| crystal | symmetry | system | theory | remark | result |
|---|---|---|---|---|---|
| Pca2_1 ZrO2 (101) slab in vacuum (8 cation layers) | - | polar along c, unpassivated, lateral cell optimized, areas and face polarities as cut | r²SCAN+rVV10 | not checked against measurements; the film left that phase as it relaxed, and what it became depends on the search | vacuum level offset ΔE_vac (positive polar face minus negative polar face) 0.00 eV |
| amorphous In-Ga oxide (In:Ga = 1:2) | - | O atom (neighbours Ga at 1.86 Å (which has 4 O), Ga at 1.86 Å (4 O), In at 2.19 Å (5 O); 3.72 Å from the defect) at an O vacancy (charge 0; the missing O was bonded to 1 In and 2 Ga; nearest metals Ga at 1.6 Å, In at 1.7 Å, Ga at 1.9 Å, Ga at 3.0 Å and Ga at 3.4 Å) | LAK on r²SCAN geometries | such values missed their lab check; a learned potential made the glass | C_Q (e²qQ/h) of ¹⁷O 4.65 MHz; quadrupolar asymmetry parameter η_Q 0.60 |
| amorphous SiO2 surface carrying 4.1 × 10¹⁴ OH/cm² | - | band of the O-H stretch of hydrogen-bonded OH bonded to Si (the 2nd highest in wavenumber of 3 such; one mode per cell) at the reacting site after the step O-H* + SiMe3(OMe) → O-SiMe2(OMe)* + CH4, simulation cell of 1.5 nm² | PBEsol | one small patch, and a learned potential made the glass; the product may have lower forms | mean length of the bonds involved in the stretch 1.007 angstrom |
| lone Si ad-atom on Cu(110) | - | - | transition-state theory on RPBE with r²SCAN+rVV10's prefactor | the same calculation in r2SCAN+rVV10 missed its lab check on barriers; the prefactor is assumed, and may be tenfold off | rate per path of the adatom exchange mechanism with a surface-layer atom at 25 °C 8.3e+07 s⁻¹; rate per path of the adatom exchange mechanism with a surface-layer atom at 100 °C 7.4e+08 s⁻¹; rate per path of the adatom exchange mechanism with a surface-layer atom at 250 °C 8.9e+09 s⁻¹; rate per path of the adatom exchange mechanism with a surface-layer atom at 400 °C 3.5e+10 s⁻¹ |
| gas-phase protolysis Ir(acac)(CO)2 + (CH3)2NNH2 → Ir(CH3N(CH3)NH)(CO)2 + Hacac | - | Hacac: acetylacetone (enol), acac: acetylacetonate | r²SCAN-D4//ωB97X-D3(BJ) | the same calculation in ωB97M-V missed its lab check on activation energies; the saddle lies below the separated products | activation enthalpy at 298 K relative to the separated reactants on the singlet surface 52.6 kJ/mol |
| single Sb adatom on bare W-terminated WC(0001) | - | - | RPBE | not checked against measurements | adsorption energy relative to the free atom (negative = bound) -3.848 eV |
| adsorbate-free rutile-type TiO2(110) | - | ligand transfer O* + COF2 → O-COF* + F*, which hands F to a top Ti atom (originally bonded to 5 O), cell area 1.15 nm² | transition-state theory on RPBE//r²SCAN+rVV10 | not checked against measurements; sensitive to the slab's thickness | log10 of the rate of passing over the activation barrier in s⁻¹ per available site, gas reactant at 1 Torr, 150 °C -12.4; log10 of the rate of passing over the activation barrier in s⁻¹ per available site, gas reactant at 1 Torr, 250 °C -10.1; log10 of the rate of passing over the activation barrier in s⁻¹ per available site, gas reactant at 1 Torr, 350 °C -8.6 |
| aluminum nitride | - | pair made of sulfur on the nitrogen site and gallium on the aluminum site, charge +1, atom: Ga with 3 N at 1.90 to 1.91 Å and 1 S at 2.23 Å, part of the defect | r2SCAN | - | ground-state Bader charge of Ga 1.53 e |
| CH4_ads → CH3_ads + H_ads on aluminum-terminated Ni2Al3(10-11) | - | - | RPBE//rev-vdW-DF2 | - | activation energy from the adsorbed reactant 1.25 eV; E_TS − E(gas-phase reactant) 1.30 eV |
| BAs (F-43m) with Te on 3.12% of the As sites (1.1×10²¹ cm⁻³) | - | periodic array of neutral dopants, at the undoped r2SCAN lattice, no spin-orbit coupling | r2SCAN | the same calculation in HSE06 missed its lab check | calculated carrier-induced bandgap shift at matched electron density (undoped host, uniform neutralising background) -0.010 eV; optical effective mass of the undoped host with the same number of electrons added in a jellium background 0.372 m₀; unscreened plasma energy E_p of the undoped host with an equal conduction-electron density on a uniform positive background 2.06 eV |
| amorphous Ga-Zn oxide (Ga:Zn = 1:1) | - | O atom (bonded to 2 Ga and 1 Zn; 2.78 Å from the defect) at an O vacancy holding one H (charge +1; as H on metal; the missing O was bonded to 2 Ga and 1 Zn; nearest metals Zn at 1.9 Å, Ga at 2.0 Å, Ga at 3.1 Å, Zn at 3.3 Å and Zn at 3.5 Å) | LAK on r²SCAN geometries | such values missed their lab check; a learned potential made the glass | C_Q (e²qQ/h) of ¹⁷O 5.32 MHz |
| ABC-type thermal ALD of Ir on Ir(211) (A = Ir(C2H4)2Cp, B = O2, C = H2) | - | doses: 10 Pa for 2 s then 100 Pa for 10 s then 100 Pa for 10 s, with 5 s purges | a mean-field microkinetic model on r²SCAN+rVV10//rev-vdW-DF2 (worse than guessing on published processes) | this model missed its lab check; every site acts as a step edge in the model; the precursor already loosens a ligand as it lands; the model has no sink for the precursor's carbon, so any that stays limits growth; self-limited growth | net Ir deposition per ALD cycle at 300 °C 8.0 atoms/nm²; net Ir deposition per ALD cycle at 400 °C 2.9 atoms/nm² |
| bulk BaF2 | Fm-3m | etch reaction BaF2(s) + 2 PMe3(g) → BaF2(PMe3)2(g) | ωB97M-V//r²SCAN+rVV10 | only r2SCAN+rVV10 has a lab check's verdict | ΔE_rxn per atom removed (overall reaction) 2.96 eV |
| ordered Hf0.5Zr0.5O2 | Pc | pair made of magnesium on the hafnium site and fluorine on the oxygen site, polar orthorhombic phase, Hf and Zr in alternate (001) planes, charge 0, spin 1/2, on the O site with 1 Hf and 2 Zr at a mean 2.11 Å, about C1 symmetry, nucleus: O with 2 Hf at 2.02 to 2.21 Å and 1 Zr at 2.17 Å, 2.6 Å from the atom with the most spin | HSE06 | this charge is never the stable one | ¹⁷O Fermi contact term -13.8 MHz; ¹⁷O anisotropic HFCC A_aniso (A∥ = A_iso + 2A_aniso) -12.2 MHz; quadrupolar coupling constant χ of oxygen-17 1.79 MHz; electric field gradient asymmetry parameter 0.69; net spin within the atom's Voronoi cell 0.069 electrons; s-projected spin magnetization within the atom's PAW sphere 0.002 electrons |
| a-InGaZnO4 at a low density of 5.24 g/cm³ | - | O atom (neighbours Ga at 1.86 Å (which has 4 O), Ga at 1.90 Å (4 O), Zn at 2.03 Å (4 O), Zn at 2.27 Å (4 O)), defect-free quenched configuration #7, spectral broadening 1 eV, measured ZnO peak used as the energy calibration standard | r²SCAN with half a core hole | such values missed their lab check; a learned potential made the glass | oxygen K-edge photoabsorption onset (defined by σ reaching 0.25 Mb) 533.19 eV; centroid energy of the O K-edge absorption spectrum between 528 and 548 eV 539.09 eV; oxygen K-edge absorption peak energy (1st of 3 peaks) 535.5 eV; E_peak (O K-edge XAS, 2nd of 3 peaks) 538.2 eV; O K-edge photoabsorption peak location (no. 3 of 3) 546.1 eV |
| rutile-type TiO2 with 1 substitutional Er on the Ti sublattice and 1 interstitial H per 16-formula-unit cell | - | most stable of the configurations tested, unstressed P1 structure, axes as in ideal rutile with a ≤ b | PBEsol on r²SCAN+rVV10 geometries | this method missed its lab check; the rutile cell can't hold a distortion that may lower it | optical dielectric constant along the a axis 6.85; relative permittivity at optical frequencies for E ∥ b 6.88; electronic (ion-clamped) permittivity along c 8.08 |
| Ga-doped antipolar orthorhombic Pbca ZrO2 with 12.5% Ga on the cation sites and 3.12% charge-compensating O vacancies on the O sites | - | film constrained in plane to the (111) net of the polar phase, biaxially strained by -2%, own lowest-energy orientation, alloy modeled by one Zr28Ga4O62 SQS | r²SCAN+rVV10 | - | ECN of Ga 5.3; d_mean(Ga), bond length 1.986 angstrom; ECN of Zr 6.6; d_mean(Zr), bond length 2.129 angstrom; ECN of O 3.3; d_mean(O), bond length 2.109 angstrom |
| In at the Mo(110)/TiN(111) coincidence interface with Ti-terminated TiN | - | 0.98 nm² of interface per solute atom, surface cell ratio 14:13, relative rotation 0.8°, residual TiN strain 0.2% / -2.7% | RPBE | the same calculation in r2SCAN missed its lab check; an idealized interface, with no sites tried inside the TiN | ΔW_sep per solute atom (Rice-Wang), solute on the Mo fracture surface, negative for embrittlement -1.58 eV |
| gas-phase reaction Hf(OH)I3 + H2O → Hf(OH)2I2 + HI | - | - | ωB97X-D3(BJ) | - | Hf–O internuclear separation for the new bond in the first-listed product 1.89 angstrom; Mayer bond order (MBO) of the newly formed Hf–O bond in the first product 1.12; Hirshfeld charge of Hf in the first product 0.66 e; d(H–I) of the new bond in the second product 1.61 angstrom; H–I Mayer bond order in the second product (new bond) 0.99 |
| 2H-tungsten diselenide | - | pair made of interstitial hydrogen and oxygen on the selenium site, 2H polytype, at the measured lattice, charge +1, C3v symmetry, local vibrational mode: the 2nd highest of 4, a bend or wag of H across its bond to O, 2-fold degenerate | PBEsol | - | harmonic wavenumber 756 cm^-1 |
| indium gallium oxide (amorphous, 1 In per 5 Ga) | - | O atom (neighbours Ga at 1.86 Å (which has 4 O), Ga at 1.93 Å (5 O), In at 2.06 Å (5 O); 3.76 Å from the defect) at an O vacancy (charge 0; the missing O was bonded to 3 Ga; nearest metals Ga at 1.5 Å, Ga at 1.6 Å, Ga at 2.3 Å, In at 3.5 Å and Ga at 3.7 Å) | r2SCAN | such values missed their lab check; a learned potential made the glass | C_Q (e²qQ/h) of ¹⁷O 5.07 MHz; quadrupolar asymmetry parameter η_Q 0.18 |
| lone Pb ad-atom on Pd(111) | - | - | PBEsol | - | shortest adatom–Pd bond length at the saddle point of the hop with the lowest activation energy 2.61 angstrom; transition-state height above the clean surface's topmost atom, for the lowest-barrier hop 2.13 angstrom; Bader charge at the transition state for the most favourable hop 0.62 e; abs(m_s) of the adatom from Hirshfeld partitioning, saddle point of the lowest-barrier hop 0.00 Bohr magnetons |
| amorphous In-Ga-Zn oxide (In:Ga:Zn = 1:2:1) | - | Zn atom (bonded to 4 O; 2.97 Å from the defect) at an O vacancy holding one H (charge -1; as H on metal; the missing O was bonded to 1 In and 2 Ga; nearest metals Ga at 1.9 Å, Ga at 1.9 Å, Zn at 3.0 Å, Ga at 3.1 Å and Ga at 3.2 Å) | r2SCAN | not checked against measurements; a learned potential made the glass; it may ionize in a larger cell; metals trap two of the electrons, and in HSE06 such forms are almost never as stable as charge +1; includes a lasting rearrangement of the glass; without the cell's charged background, about 0.2 eV higher per unit of positive charge; with the core hole its sign may differ | initial-state Zn 1s core-level shift (CLS) from the mean Zn binding energy in the defect-free film 0.23 eV; initial-state zinc 1s core-electron binding energy minus that of the same atom without the defect -0.10 eV |
| gallium(III) nitride | - | pair made of manganese on the gallium site and germanium on the gallium site, charge 0, spin 5/2, about C1 symmetry, nucleus: N with 1 Ge at 1.83 Å, 2 Ga at 1.94 to 1.95 Å and 1 Mn at 2.11 Å, 2.11 Å from the atom with the most spin | HSE06 | - | p-orbital spin population in the atom's PAW sphere 0.013 electrons |